Crystal & Space group & System & Theory & Remark & Result \\
\hline
cubic CoCuAl$_{2}$ & Fm$\bar{3}$m & - & PET-OMat-S (machine-learned potential) & - & compression modulus 145 GPa \\
cubic BaSrFeBiO$_{6}$ & F$\bar{4}$3m & +2.4% biaxial strain in the (001) plane & DFT-PBEsol & not the ground state & atomic volume 14.2 A^3/atom \\
CrMnBi2 & Pnnm & - & SevenNet-l3i5 (machine-learned potential) & - & atomic volume 23.0 A^3/atom \\
monoclinic ScInN$_{2}$ & C2/m & +2% biaxial strain in the (001) plane, other dimensions held & DFT-PBEsol & - & nearest-neighbor distance averaged over all atoms 2.275 angstrom; shortest center-to-vertex distance in the In coordination polyhedron 2.320 angstrom; longest In–neighbour distance in the first coordination sphere 2.374 angstrom \\
orthorhombic AuScF$_{4}$ & Cmmm & at 1 GPa & DFT (LDA) & - & calculated direct gap E$_{g}$,dir 0.801 eV \\
monoclinic Ta$_{2}$Nb$_{2}$TiC$_{5}$ & Cm & -1.2% biaxial strain in the (010) plane & DFT-PBE & - & density of electronic states g(E) within roughly 0.2 eV on either side of the Fermi level 0.311 states/eV per atom; strain energy 6.693 meV per atom; mean in-plane stress σ$_{∥}$ (positive = tensile) -8.015 GPa \\
monoclinic Hg$_{2}$SSe & Cm & - & r2SCAN+D4 & doubtful: it includes the strain energy of another functional's geometry & formation energy per atom -0.22 eV per atom \\
tetragonal MnFeCo$_{3}$Ni$_{3}$ & P4mm & on the lattice of MnFePd3Ni3 & rSCAN & - & net magnetization 1.84 Bohr magnetons per atom \\
cubic manganese disulfide & Pa$\bar{3}$ & - & DFT-r2SCAN & doubtful: the average over energy may be far from the value at the Fermi level itself, and can even change the other way & density of electronic states g(E) within roughly 0.4 eV on either side of the Fermi level 0.185 states/eV per atom \\
WPBr & - & sheet & PET-OMat-S (machine-learned potential) & - & lowest ω$_{opt}$(Γ) (< 0 if imaginary) 136.0 1/cm \\
orthorhombic K$_{2}$MnS$_{2}$ & Ibam & +0.8% uniaxial strain along [100] & DFT-PBEsol & - & net magnetization 1.00 Bohr magnetons per atom \\
monoclinic Ta$_{2}$NbW$_{2}$C$_{5}$ & C2/m & -1.5% uniaxial strain along [001] & DFT-PBEsol & - & density of electronic states g(E) within roughly 0.2 eV on either side of the Fermi level 0.388 states/eV per atom; strain energy 3.399 meV per atom; uniaxial stress σ (positive in tension) -6.416 GPa \\
orthorhombic RbBaVO$_{3}$ & Cmce & - & DFT-r2SCAN & - & maximum local spin moment 1.700 μ_B \\
SnZnSSe & R3m & - & DFT-PBEsol & doubtful: the cell is unstable against strain in DFT & single-crystal elastic constant C11 68.19 GPa; single-crystal elastic constant C12 45.43 GPa; single-crystal elastic constant C13 4.41 GPa; single-crystal elastic constant C33 8.01 GPa; single-crystal elastic constant C44 -2.59 GPa \\
tetragonal aluminum phosphate & I$\bar{4}$ & +2.4% uniaxial strain along [110] & MACE-MPA-0 (machine-learned potential) & - & strain energy 1.294 meV per atom; uniaxial stress σ (positive in tension) 1.074 GPa \\
Ce2ZrO6 & P-3m1 & +1.6% biaxial strain in the (0001) plane, other dimensions held & DFT-PBE & - & lowest ω$_{opt}$(Γ) (< 0 if imaginary) -69.22 1/cm; mean electronic dielectric constant ε$_{∞}$ 7.506; orientationally averaged refractive index in the long-wavelength limit 2.740 \\